a-InGaZnO<sub>4</sub> (low density, 4.75 g/cc), O atom (bonded to 3 In and 1 Ga at 1.95 to 2.62 Å), defect-free quenched configuration #5 | LAK on r2SCAN geometries (remark: such values missed their lab check; a learned potential made the glass) | ¹⁷O C_Q -3.44 MHz